| compound | space group | system | functional | remark | result |
|---|---|---|---|---|---|
| strontium manganese palladium arsenide Sr2MnPd3As4 | No. 115 | - | r2SCAN | - | computed energy band gap 0.00 eV |
| Ba2Pd3InGa4 | P-4m2 | - | r2SCAN | - | closest Pd–Ga contact distance 2.59 angstrom; closest In–Ga contact distance 2.72 angstrom; closest Ba–Ga contact distance 3.44 angstrom |
| ScCrO2Br2 | No. 25 | - | r2SCAN+U+rVV10 | - | E_form -2.37 eV per atom |
| magnesium iron neptunium oxide MgFeNpO6 | No. 163 | Mössbauer hyperfine parameters of 237Np | r2SCAN | - | δIS (Np, rel. to NpAl2) -81 mm/s |
| Hf-Ta-Mo compound HfTaMo4 | No. 65 | - | r2SCAN | - | G 106 GPa; Young's modulus (Y) 274 GPa; Poisson's ratio σ 0.29; mass density 12.3 g cm⁻³; bulk modulus 223 GPa; elastic anisotropy (universal index) 0.22 |
| Mg-Ag-Au compound Mg2Ag2Au3 | No. 12 | - | r2SCAN | - | number of 4d electrons per silver atom in filled states 9.9; mean energy of the filled silver 4d states measured from the Fermi level -5.03 eV; number of 5d electrons per gold atom in filled states 9.8; mean energy of the filled gold 5d states measured from the Fermi level -4.76 eV |
| Y4GeAs2S | No. 10 | - | r2SCAN | - | Re(ε) at 633 nm 6.8; absorptive part ε2 of the complex permittivity for 633 nm light 9.0 |
| lead tin telluride Pb7SnTe8 | No. 225 | Mössbauer hyperfine parameters of 119Sn | r2SCAN+rVV10 | - | Sn Mössbauer shift δ (w.r.t. CaSnO3 or SnO2) 3.61 mm/s; Sn Mössbauer ΔEQ 0.00 mm/s |
| tantalum niobium sulfide Ta3NbS8 | No. 166 | - | r2SCAN+rVV10 | - | Re(ε) at 633 nm -1.5; absorptive part ε2 of the complex permittivity for 633 nm light 6.8 |
| sodium zinc oxide Na2Zn2O3 | No. 96 | - | r2SCAN | - | closest Zn–O contact distance 1.91 angstrom; closest Na–O contact distance 2.30 angstrom |
| C4H8N2O3 | No. 4 | - | r2SCAN+rVV10 | - | hole mass mh at 11 degrees from [10−1] 1.3 m_e; effective hole mass along a direction tilted 21° from the normal to the b–c plane 7.7 m_e; b-axis hole effective mass 8.4 m_e |
| thallium rhenium bromide TlReBr6 | No. 15 | - | r2SCAN | - | mean atomic spin moment of rhenium including its induced spin density 1.99 μB |
| cesium sodium thallium iodide CsNa3Tl2I6 | No. 12 | - | r2SCAN+rVV10 | - | occupied I 5p band centre relative to the VBM -1.36 eV |
| copper manganese iridium sulfide CuMnIrS4 | No. 74 | - | r2SCAN | - | E_form -0.66 eV per atom |
| yttrium silver indium oxide YAg2InO4 | No. 164 | - | r2SCAN | - | electron DOS effective mass 0.41 m_e; effective density of states in the conduction band at 300 K 6.5e+18 cm^-3; energy distance from the lowest conduction band to the next 2.18 eV; effective mass of holes 1.7 m_e; mdh* 9.0 m_e; NV (300 K) 6.8e+20 cm^-3 |
| BPSe4 | I222 | - | r2SCAN+rVV10 | elastically unstable | elastic constant C44 13.5 GPa; elastic constant C55 4.1 GPa; elastic constant C66 -0.7 GPa |
| HgCdCl4 | C2/m | - | r2SCAN+rVV10 | - | computed energy band gap 2.79 eV |
| CaGeF4 | Amm2 | - | r2SCAN | - | zz component of the Ca electric-field-gradient tensor in its principal axis system 0.56 ×10²¹ V/m²; EFG asymmetry parameter η at the Ca site 0.76; absolute value of the nuclear quadrupole coupling constant of calcium 0.549 MHz; highest NQR transition frequency for Ca 0.110 MHz; zz component of the Ge electric-field-gradient tensor in its principal axis system -2.12 ×10²¹ V/m²; EFG asymmetry parameter η at the Ge site 0.50 |
| yttrium plutonium bromide YPuBr6 | No. 5 | - | r2SCAN+rVV10 | - | E_form -2.01 eV per atom |
| Ba2Ca2BiSbSe | No. 107 | - | r2SCAN+rVV10 | - | electron effective mass m* 0.28 m_e |
| cobalt indium tin oxide CoIn2SnO6 | No. 146 | - | r2SCAN+U | - | electron DOS effective mass 0.23 m_e; effective density of states in the conduction band at 300 K 2.8e+18 cm^-3; energy difference from the first conduction band to the next with the same spin 2.23 eV; effective mass of holes 5.8 m_e; mdh* 5.8 m_e; NV (300 K) 3.5e+20 cm^-3 |
| silver rhodium fluoride Ag3RhF6 | No. 14 | - | r2SCAN | - | energy separation ΔE to the next valence band 0.00 eV |
| Pd-Ag compound Pd5Ag7 | No. 12 | - | r2SCAN | - | ε2 at 0.5 eV excluding the intraband (Drude) term 41; ε2 at 0.75 eV excluding the intraband (Drude) term 23; ε2 at 1 eV excluding the intraband (Drude) term 21; ε2 at 1.25 eV excluding the intraband (Drude) term 20; ε2 at 1.5 eV excluding the intraband (Drude) term 18; ε2 at 2 eV excluding the intraband (Drude) term 15 |
| silver iridium sulfide AgIr4S8 | No. 12 | - | r2SCAN | - | ħω_p (intraband, unscreened) 1.84 eV; lowest principal unscreened plasma frequency 0.92 eV; lowest plasmon energy 21.86 eV; solar absorptance of an opaque sample 65 %; fraction of daylight transmitted by a 10-nm-thick film 43 %; hyperbolic bandwidth 0.22 eV |